DFT results

1. ordered In<sub>0.75</sub>Ga<sub>0.25</sub>N (space group Cm): PBE closest atom–atom distance 1.993 Å
2. GaAl<sub>2</sub>N<sub>2</sub>As (space group P2<sub>1</sub>): PBE closest atom–atom distance 1.919 Å
3. beta-TaNO: PBE closest atom–atom distance 2.022 Å
4. BaLa<sub>2</sub>Cl<sub>8</sub> (space group C2/m): PBEsol closest atom–atom distance 2.857 Å
5. InGaAlN3 (space group Cm): PBEsol closest atom–atom distance 1.884 Å
6. δ-AuSn(11-20) (space group P6<sub>3</sub>/mmc), 4.3 Å film: PBEsol (remark: doubtful) closest atom–atom distance 2.733 Å
7. diyttrium trichloride (Y<sub>2</sub>Cl<sub>3</sub>) (space group C2/m): PBE closest atom–atom distance 2.719 Å
8. wilkmanite (trinickel tetraselenide): r2SCAN closest atom–atom distance 2.383 Å
9. ordered Sn<sub>0.5</sub>Si<sub>0.5</sub>O<sub>2</sub> (space group C222<sub>1</sub>): PBEsol (remark: doubtful) closest atom–atom distance 1.631 Å
10. ordered PbS<sub>0.25</sub>Se<sub>0.5</sub>Te<sub>0.25</sub> (space group C2/m): PBEsol closest atom–atom distance 2.984 Å
11. WMoSi4 (space group C2/m): PBEsol closest atom–atom distance 2.580 Å
12. monoclinic ZrO2 (space group P21/c): LDA closest atom–atom distance 2.043 Å
13. ordered Hf<sub>0.5</sub>Zr<sub>0.5</sub>In (space group P2<sub>1</sub>/m): PBEsol closest atom–atom distance 2.801 Å
14. ordered Cs<sub>0.5</sub>Rb<sub>0.5</sub>LuSe<sub>2</sub> (space group C2/m): PBE closest atom–atom distance 2.849 Å
15. Cd<sub>2</sub>ZnS<sub>3</sub> (space group C2): r2SCAN closest atom–atom distance 2.342 Å
16. Na<sub>2</sub>LaLuS<sub>4</sub> (space group C2/m): PBE closest atom–atom distance 2.725 Å
17. bcc Fe (space group Im-3m), (111) surface, 7.2 Å film: PBEsol (remark: doubtful) closest atom–atom distance 2.307 Å
18. Nb<sub>2</sub>CO<sub>2</sub>Se (space group P2<sub>1</sub>): PBEsol closest atom–atom distance 1.896 Å
19. ordered Hf<sub>0.5</sub>Ti<sub>0.5</sub>MoSi<sub>2</sub> (space group C2/m): r2SCAN closest atom–atom distance 2.484 Å
20. CoMoGe<sub>2</sub> (space group P2<sub>1</sub>): PBEsol closest atom–atom distance 2.361 Å
21. molybdenum diphosphide (MoP<sub>2</sub>) (space group C2/m): PBEsol closest atom–atom distance 2.196 Å
22. ordered Ge<sub>0.25</sub>Si<sub>0.75</sub>C (space group Cm): PBE closest atom–atom distance 1.519 Å
23. Ge4S3Se5 (space group C2): PBE closest atom–atom distance 2.265 Å
24. WP2 (space group C2/m): PBEsol closest atom–atom distance 2.188 Å